Calculated properties

amorphous form of InGaZnO₄, O atom (bonded to 2 In, 1 Ga and 1 Zn at 1.87 to 2.37 Å), non-defective cell, melt-quench realization 4
functional: r2SCAN with semicore states
remark: such values missed their lab check; a learned potential made the glass
electric quadrupole coupling constant C_Q of the O-17 nucleus: 2.50 MHz